Computed values

formula; system; method; remark; result
initially bare 4H-SiC(11-20), after adsorbing 22.4 F per nm²; 1.07 nm² cell; r²SCAN+rVV10; a rebuilt layer, which a real surface needn't reach; "mean QTAIM (Bader) atomic charge in the starting surface, surface Si subsequently bonded to 1 added F 2.91 e; mean QTAIM (Bader) atomic charge of surface Si in the modified surface, 1 added F attached 2.99 e; mean Si–C back-bond length before modification, for back bonds that stay intact, surface Si bonded to 1 of the added F 1.887 Å; mean bond distance from surface Si carrying 1 added F to its back-bonded C neighbours, intact bonds, after modification 1.858 Å"
O₂ at the mono-H-terminated Ge(110) surface, one H per topmost Ge; coverage 0.74 per nm², reacted: split into OH (with H from the surface, on Ge) and O (on Ge), 1 O-O bond opened; RPBE-D3//r²SCAN+rVV10; "not checked against measurements; other products may be lower"; E_ads for reactive adsorption from the gas phase (negative if exothermic) -2.86 eV
restructured model of amorphous Si₃N₄ containing NH₂ and NH; one impact of a neutral 25 eV Cl atom, incident along the normal, on a line that passes 1.12 Å from N 4.2 Å below the top and 0.41 Å from Si 5.2 Å below the top, slab at 0 K, depths below the host's highest atom, negative above it; r²SCAN molecular dynamics; "one trajectory, not a mean; a learned potential made the glass"; "projectile depth position (t = 33 fs) 2.73 Å; projectile depth position (t = 39 fs) 3.35 Å; projectile depth position (t = 45.4 fs) 3.85 Å; projectile depth position (t = 83.6 fs) 4.37 Å; projectile depth position (t = 241.1 fs) 3.74 Å; projectile depth position (t = 362.5 fs) 3.85 Å"
reaction Ni(CH2CHCH2)(Cp)* → Ni(cyclo[CCHCHCHCH])(CH2CHCH2)* + H* on Si-terminated NiSi2(111) precovered with 7.8 Cl per nm²; 1.15 nm² cell; RPBE//rev-vdW-DF2; "the surface itself rearranges; the layer rearranges into a higher form than its reference, and a lower one may exist; a lower path may have been missed"; "reaction barrier measured from the adsorbed reactant 3.59 eV; transition-state energy relative to the gas-phase reactant 3.57 eV"
bare (010) face of beta-Ga₂O₃; "Cl atom (in Cl2HSi; bonded to Si) of reacted SiHCl3 (split into Cl2HSi (on Ga and O) and Cl (on Ga)), coverage 0.73 per nm²"; HSE06 ΔSCF on r²SCAN+rVV10 geometries; "its lab check passed, but had no case like this; the surface is metastable, as it has a lower form; other products may be lower"; Cl 2p3/2 BE (vs. E_vac of the adsorbate-free surface, one-point calibration to experiment) 206.43 eV
α-cristobalite SiO₂(101) with a surface fluorine density of 4.9 nm⁻²; "etch step (*O)SiF3 + ClF3(g) → *OClF2 + SiF4(g) (ClF3 breaking the last Si-O back bond; once the site has reacted with 2 HF), 1.63 nm² cell"; HSE06-D3(BJ)//r²SCAN+rVV10; "not checked against measurements; a better way to the gas may need less; other bonds change too"; desorption energy of the gas-phase product 0.24 eV
OH-terminated monoclinic HfO₂(001) (7.6 bridging OH nm⁻²); "band of the bend of OH bonded to two Hf (the highest in wavenumber of 5 such; one mode per cell) at the reacting site after the step O-H* + (O)2HfCl2* → (O)3HfCl* + HCl (earlier: HfCl4 binds at O-H and loses Cl as HCl, then the grafted group loses Cl as HCl to another O-H; one surface proton had also moved), 1.1 nm² cell"; GGA-PBEsol; "such values missed their lab check in r2SCAN+rVV10; the product may have lower forms"; ν̃_harm 1177 cm^-1
Si-O bond breaking by aqueous N(CH₃)₄⁺ OH⁻ etchant in the Si(OSiH₃)(CH₃)₂-OSiH₃ cluster model of low-k carbon-doped oxide; 3 further explicit waters, etchant at 1 mol/L, its parts already together, associative path; LC-ωPBE-D3(BJ)/SMD//B3LYP-D4; "this method missed its lab check; the change with temperature is unreliable"; base-10 logarithm of the per-bond Eyring rate in s⁻¹ at 80 °C and a pre-associated etchant concentration of 1 mol L⁻¹ 1.7